DFT-r2SCAN run on Nb4InC2 in Cmcm, no. 63 finished: K_0 = 204 GPa
DFT-r2SCAN run on Zn2TiON2 in Cmc2_1, no. 36 finished: K_0 = 164 GPa
DFT-r2SCAN run on Y3RhO6 in R-3, no. 148 finished: K_0 = 153 GPa
DFT-r2SCAN run on Zr6AlO in R-3, no. 148 finished: K_0 = 114 GPa
DFT-r2SCAN run on La2PdCu in Amm2, no. 38 finished: K_0 = 58 GPa
DFT-r2SCAN run on Zr3Mn2Ga6 in Pmmn, no. 59 finished: K_0 = 103 GPa
DFT-r2SCAN run on cubic SrNiO3 finished: K_0 = 158 GPa
DFT-r2SCAN run on Y2Pd4P3 in I-4m2 finished: K_0 = 137 GPa